With r²SCAN, with independent particles, we obtain for C15 YRh2 a film's extinction coefficient k at 365 nm of 3.07 and a film's refractive index n at 365 nm of 1.89.

Calculations on niobium sesquioxide (C2/c) with r²SCAN yield a density of 6.87 g/cm³, an energy above competing phases of 39 meV/atom, a cohesive energy of 6.82 eV/atom and a states at Fermi level of 0.22 per eV per atom.

Calculations on ordered Ga0.5Al0.5P (P-4m2) with Boltzmann equation in r²SCAN yield a share of the lattice thermal conductivity that is tunnelling between modes at 300 K by the Boltzmann equation in r2SCAN of 0.10 %, a ratio of the best direction's lattice thermal conductivity to the worst's at 300 K by the Boltzmann equation in r2SCAN of 1.32, a lattice thermal conductivity in r2SCAN at 300 K in the worst direction of 43.3 W/(m K), a mean width of the phonons, as a share of their frequency, at 300 K by the Boltzmann equation in r2SCAN of 0.44 % and a mean lattice thermal conductivity at 300 K by the Boltzmann equation in r2SCAN of 52.56 W/(m K).

Calculations on Cu2InAlTe4 (I-42m) (temperature: 300) with r²SCAN+rVV10 yield a lattice thermal conductivity in its best direction at 300 K by the Boltzmann equation in r2SCAN of 9.15 W/(m K), a mean lattice thermal conductivity with one isotope of each element at 300 K by the Boltzmann equation in r2SCAN of 8.78 W/(m K), a share of the heat-carrying phonons' scattering that is by four-phonon collisions at 300 K by the Boltzmann equation in r2SCAN of 17.0 %, a free path beyond which half of the heat is carried at 300 K by the Boltzmann equation in r2SCAN of 172.5 nm, a lattice thermal conductivity along a at 300 K by the Boltzmann equation in r2SCAN of 9.15 W/(m K) and a lattice thermal conductivity along b at 300 K by the Boltzmann equation in r2SCAN of 9.15 W/(m K).